DFT results

Compound & System & Theory & Remark & Result \\
\hline
α-cristobalite SiO2(101) with 4.9 single Si-OH groups per nm² & reaction O-H* + SbCl3 → O-SbCl2* + HCl (first ligand exchange), 1.63 nm² cell & HSE06-D3(BJ)//r2SCAN+rVV10 & r2SCAN+rVV10 missed its lab check on barriers & activation barrier (largest rise from a minimum to a saddle) 0.62 eV; transition-state energy (relative to the separated reactants) -0.17 eV; reverse barrier (from an intermediate) 0.13 eV; overall barrier (largest rise from any state to a later one, desorption included) 0.90 eV \\
H-covered Si(110) with one adatom bound to each topmost Si & etch step Cl2(g) → Cl (on the site's neighbour Si) + Cl (on the site's own Si), with the surface's Si-Si parted (the first reaction of Cl2 near the Si-Si back bond of (*Si)(*SiH)2SiH), 1.25 nm² cell & HSE06-D3(BJ)//r2SCAN+rVV10 with a ωB97M-V cluster correction & r2SCAN+rVV10 missed its lab check on barriers; another bond may react more easily & activation barrier (from the adsorbed state) 1.18 eV; transition-state energy (relative to the separated reactants) 1.03 eV; reverse barrier 3.75 eV; overall barrier (largest rise from any state to a later one) 1.18 eV \\
Ge(100)-(2×1), with one Cl on each dimer atom & etch step (*Ge)2GeCl2 + HF(g) → (*Ge)GeCl2F + *GeH (HF breaking the Ge-Ge back bond; once the site has reacted with 1 Cl2), 1.28 nm² cell & HSE06-D3(BJ)//r2SCAN+rVV10 & r2SCAN+rVV10 missed its lab check on barriers; includes the strain of a crowded layer & activation barrier (from the adsorbed state) 1.11 eV; transition-state energy (relative to the separated reactants) 0.87 eV; reverse barrier 1.45 eV; overall barrier (largest rise from any state to a later one) 1.11 eV \\
β-Si3N4(0001) surface with 6.0 NH2/nm² and 6.0 NH/nm² & reaction Al-N-H* + BCl3 → Al-N-BCl2* + HCl (next cycle's ligand exchange; following N-H* + AlMe3 → N-AlMe2* + CH4 and then N-AlMe2* + NH3 → N-AlMe(NH2)* + CH4 and then N-AlMe(NH2)* + NH3 → N-Al(NH2)2* + CH4; the grafted Al is bonded to one N and two NH2 of the surface), 1.50 nm² cell & RPBE//r2SCAN+rVV10 & r2SCAN+rVV10 missed its lab check on barriers & activation barrier (from the adsorbed state) 0.84 eV; transition-state energy (relative to the separated reactants) -0.37 eV; reverse barrier (from the adsorbed products) 0.06 eV; overall barrier (largest rise from any state to a later one, desorption included) 0.84 eV \\